Computed values

| Formula | Space group | Case | Theory | Remark | Result |
|---|---|---|---|---|---|
| Si2CN4 | No. 41 | W_Si center | DD-RSH-CAM | - | emission width at 300 K (electron capture at charge +1) 0.78 eV |
| ordered In0.25Al0.75As | No. 215 | Ru_i center, ordered alloy | DFT-HSE06 | a lower state may be missing; this method missed its lab check on levels | emission width at 300 K (electron capture at charge +1) 0.26 eV |
| ordered Mg0.125Zn0.875Se | No. 216 | As_Mg center, ordered alloy | DD-RSH-CAM | - | emission width at 300 K (hole capture at charge 0) 0.51 eV |
| ordered GeSe0.25S0.75 | No. 2 | Zr_Ge center, ordered alloy, Wyckoff 2i, site coordination 2 S + 1 Se, d_avg = 2.48 Å | DD-RSH-CAM | - | emission width at 300 K (electron capture at charge +2) 0.26 eV |
| GaSb | - | Pd_Ga center | DFT-HSE06 | an unsure finite-size correction; may be too deep | emission width at 300 K (electron capture at charge 0) 0.23 eV |
| α-As2Se3 | - | I_Se center, 4e position, CN = 2 (As), average neighbour distance 2.43 Å | DFT-HSE06 | a charge may not be stable; this method missed its lab check on levels | emission width at 300 K (hole capture at charge 0) 0.36 eV |
| anosovite-type Ta3N5 | - | Re_Ta center, occupying 8f with 6 N neighbours at an average 2.09 Å | DD-RSH-CAM | - | emission width at 300 K (hole capture at charge +1) 0.51 eV |
| ordered Mg0.25Zn0.75Se | No. 215 | Sn_Mg center, ordered alloy | DD-RSH-CAM | - | emission width at 300 K (hole capture at charge +1) 0.43 eV |
| ordered In0.125Al0.875N | No. 8 | Pt_Al center, ordered compound, not a random alloy, Wyckoff site 2a, 4 × N at d_avg = 1.91 Å | DD-RSH-CAM | - | emission width at 300 K (hole capture at charge -1) 0.51 eV |